First-principles data

Crystal  System  Theory  Remark  Result
amorphous SiO2 after drying, with 1.4 free OH/nm² and exposed, strained Si centers  surface O atom (bonded to H and Si, and to Hf of the adsorbate; 0.3 Å below the adsorbate-free surface's top heavy atom) beside intact adsorbed HfCl4, 0.69 nm⁻² coverage  r²SCAN ΔSCF on r²SCAN+rVV10 geometries  its lab check passed, but had no case like this; one small patch, and a learned potential made the glass; the surface is metastable, as it has a lower form; at best metastable, as a reacted form is lower  core-level O 1s binding energy (from the vacuum level of the adsorbate-free surface, calibrated to one measured line) 539.70 eV; core-level O 1s binding-energy shift (relative to the substrate's own line) 1.54 eV; initial-state part of the O 1s shift (relative to the substrate's own line) 1.36 eV; final-state (screening) part of the O 1s shift (relative to the substrate's own line) 0.18 eV
bare, unpassivated amorphous InGaZnO4  surface O atom (bonded to Ga and In, and to Zn of the adsorbate; 0.1 Å below the adsorbate-free surface's top heavy atom) beside intact adsorbed ZnCl2, 0.86 nm⁻² coverage  HSE06 ΔSCF on r²SCAN+rVV10 geometries  its lab check passed, but had no case like this; one small patch, and a learned potential made the glass  core-level O 1s binding energy (from the vacuum level of the adsorbate-free surface, calibrated to one measured line) 536.52 eV; core-level O 1s binding-energy shift (relative to the substrate's own line) 0.47 eV